Calculated properties

We ran r2SCAN on ZnY2ScN in P4/mmm and found that its D(E) averaged from about 0.4 eV below to about 0.4 eV above E_F is 0.557 states/eV per atom and its maximum zone-centre phonon frequency ω_max of the modelled cell is 503.5 cm⁻¹.